DFT results

| crystal | space group | functional | remark | E_form [eV per atom] |
|---|---|---|---|---|
| V3S2 | I4/mmm | r2SCAN | doubtful: it includes the strain energy of another functional's geometry | -0.84 |
| Pb2TeI2 | R-3m | r2SCAN+rVV10+SOC | - | -0.71 |
| Rh2LaSi2C | I4/mmm | MS0 | - | -0.78 |
| Al3AgAs2Se2 | P-4m2 | r2SCAN+D3(BJ)-ATM | - | -0.65 |
| ordered Sc0.5Ga0.5N | R3m | r2SCAN+SOC | doubtful: it includes the strain energy of another functional's geometry | -1.19 |
| In5NP3As | R3m | r2SCAN | - | -0.19 |
| CdPb2STe2 | P-3m1 | PET-OMat-S (machine-learned potential) | - | -0.40 |
| ordered Al0.5Ga0.5NbO4 | Cm | r2SCAN | - | -2.83 |
| Sc4Pb3O9 | R-3 | LDA | doubtful: it includes the strain energy of another functional's geometry | -2.84 |
| LiH3SO | C2/m | PBEsol+D3 | - | -0.97 |
| ScBa2SbO6 | Fm-3m | WC | - | -2.84 |
| GaFe5 | Cmmm | MS-PBEl | doubtful: it includes the strain energy of another functional's geometry | -0.10 |
| Mg2NH | R-3m | LDA | - | -0.73 |
| PVO4 | I41/amd | LDA | - | -2.45 |
| AlZr3C | Pm-3m | PET-OMat-S (machine-learned potential) | - | -0.56 |
| TaNa2RbSe4 | I-42m | MACE-MPA-0 (machine-learned potential) | - | -1.06 |